Formula  Theory  Remark  Thermochemical threshold E$_{th}$(0 K) [eV]
gas-phase reaction e + SiHClI$_{2}$ → SiClI$_{2}$ + H⁺ + 2e  CCSD(T)//ωB97X-D3(BJ)  not checked against measurements  17.26
loss of Cl⁻ from PCl$_{4}$ on gas-phase electron attachment to leave neutral PCl$_{3}$  PBE0-D3(BJ)//ωB97X-D3(BJ)  not checked against measurements  -2.39